{"compound": "BaPt(BO3)2", "space_group": "R-3", "method": "DFT (r2SCAN)", "rms vibrational amplitude of barium along a single axis at T = 298 K [Å]": 0.089, "rms vibrational amplitude of platinum along a single axis at T = 298 K [Å]": 0.060, "rms vibrational amplitude of boron along a single axis at T = 298 K [Å]": 0.075, "rms vibrational amplitude of oxygen along a single axis at T = 298 K [Å]": 0.091}
{"compound": "BaLu2S4", "space_group": "Pnma", "method": "DFT (r2SCAN)", "rms vibrational amplitude of barium along a single axis at T = 298 K [Å]": 0.091, "rms vibrational amplitude of lutetium along a single axis at T = 298 K [Å]": 0.082, "rms vibrational amplitude of sulfur along a single axis at T = 298 K [Å]": 0.087}